Simulation summary

Calculations on a Zr atom (in C5H5Zr; bonded to 5 C, and to 3 O of the surface) of the adsorbed product of the step O-H* + (O)2Zr(C5H5)(NMe2)* → (O)3Zr(C5H5)* + HNMe2 (earlier: ZrCp(NMe2)3 binds at O-H and loses NMe2 as HNMe2, then the grafted group loses NMe2 as HNMe2 to another O-H) on hydroxylated (-111) surface of monoclinic ZrO2 with 4.5 bridging OH groups per nm² (coverage 0.75 per nm²) with r2SCAN ΔSCF on r2SCAN+rVV10 geometries (remark: its lab check passed, but had no case like this; the product may have lower forms; less sure for a transition metal in a compound) yield a ΔE_B(Zr 3d5/2) relative to the substrate line of -0.23 eV, an initial-state part of BE(Zr 3d5/2) − BE(substrate Zr 3d5/2) of -0.31 eV and a final-state term of ΔE_B(Zr 3d5/2) relative to the substrate peak of 0.08 eV.